Computed values

r2SCAN meta-GGA run on Ca₂Po₅Te (No. 123) finished: smallest principal plasma frequency ħω_p = 7.05 eV, planar-surface αs = 17 %, plasmonic quality factor −ε1/ε2 at 633 nm = 7.15, reflectivity at 633 nm = 92 %, visible light transmittance of a film 10 nm thick = 78 %